Task: estimate the r2SCAN+rVV10 on r2SCAN geometries result for an additional strontium atom in the amorphous La₂O₃ matrix (Fermi energy at midgap) (remark: not checked against measurements; a learned potential made the glass).
Answer: preferred charge state 2 e

Task: estimate the r2SCAN on r2SCAN+rVV10 geometries result for a C atom (in C7H9Mn; bonded to 3 C and Mn) of the adsorbed product of the step Si-H* + Mn(EtCp)2 → Si-Mn(EtCp)* + EtCpH on H/Si(100)-(2×1) (1 ML, one H per dimer atom) (0.85 nm⁻² coverage) (remark: the product may have lower forms).
Answer: Q_Bader of C (ground state) -0.05 e, Bader charge on C in the core-hole state, including the charge of the hole -1.20 e and gain in QTAIM electron population of the adsorbate due to the core hole (exaggerates the charge transfer) 0.26

Q: What does DFT-PBEsol give for Si diffusion in bulk fcc Ir (remark: the same calculation in r2SCAN missed its lab check)?
A: The Q = E_f + E_m (E_f = 0 if no defect must form) is 3.60 eV.

Task: estimate the DFT-r2SCAN result for an In atom (bonded to 5 O; 3.05 Å from the defect) at an O vacancy holding one H (charge +1; as H on metal; the missing O was bonded to 2 In and 1 Ga; nearest metals Ga at 1.9 Å, In at 2.1 Å, In at 2.4 Å, Ga at 3.0 Å and In at 3.1 Å) in a-InGaO (In:Ga = 2:1) (remark: such values missed their lab check, which had only other elements; a learned potential made the glass).
Answer: ¹¹⁵In quadrupole coupling C_Q (eQV_zz/h) -178 MHz and quadrupolar asymmetry parameter η_Q 0.41

Q: What does r2SCAN+rVV10 give for CH4 adsorbed on bare Ni(100) (coverage 1.04 per nm², intact)?
A: The Q_Bader(adsorbate), net is -0.01 e, the ΔWF on adsorption is -0.46 eV and the absolute Hirshfeld spin moment of the adsorbate is 0.01 Bohr magnetons.

Task: estimate the RPBE result for Cr at the Σ13 (510)[001] symmetric tilt grain boundary in bcc Mo (one solute atom per 0.76 nm²) (remark: only its sign in r2SCAN was checked against measurements).
Answer: Rice-Wang change in work of separation per solute atom, solute left in its as-cleaved position (negative if embrittling) 0.09 eV

Q: What does transition-state theory on rev-vdW-DF2//r2SCAN+rVV10 give for the etch step (*N)3Si(NH2) + HF(g) → (*N)2SiF(NH2) + *NH (HF breaking the Si-N back bond) on (101̄0)-oriented β-Si₃N₄ covered by NH₂ and NH species at respective areal densities of 4.5 and 4.5 per nm² (supercell cross-section 1.32 nm²) (remark: r2SCAN+rVV10 missed its lab check on barriers; a higher saddle may lie on the way)?
A: The log10 of the elementary-step rate per free surface site in s⁻¹ from the gas at p = 1 Torr and T = 250 °C is -5.2, the log10 of the elementary-step rate per free surface site in s⁻¹ from the gas at p = 1 Torr and T = 600 °C is -2.0, the log10 of the rate constant in s⁻¹ for passage from the adsorbed state through the TS at 25 °C is -14.6, the log10 of the rate constant in s⁻¹ for passage from the adsorbed state through the TS at 250 °C is -2.8 and the log10 of the rate constant in s⁻¹ for passage from the adsorbed state through the TS at 600 °C is 3.4.

Task: estimate the rev-vdW-DF2 result for the reaction Hf(CH3O)(MeCp)2(NH2)* → Hf(MeCp)2(NH2)* + CH3O* on Hf/N-terminated HfN(100).
Answer: transition-state Hf–O bond length for the bond being broken 3.48 Å, TS imaginary mode frequency with a frozen slab (absolute value) 102 cm⁻¹, net charge on the adsorbate at the saddle point (Bader partitioning) -0.79 e and zero-point vibrational energy correction to the forward reaction barrier 0.02 eV